Computed values

Crystal, Symmetry, System, Theory, Result
intermetallic Ta2WRe4Al, I4/mmm, (1 1 2) surface plane, r²SCAN, surface energy 3.52 J/m2
Sr2Ge5N8, Cc, -, GGA-PBEsol, net moment 0.00 μB/atom
intermetallic Ni4Cu7Zn, P6_3, (0001) surface plane, RPBE, adsorption energy of H by RPBE -0.13 eV
Sr2HfO4 (strontium hafnium oxide), Pbam, -, r²SCAN, volume 14.8 Å³/atom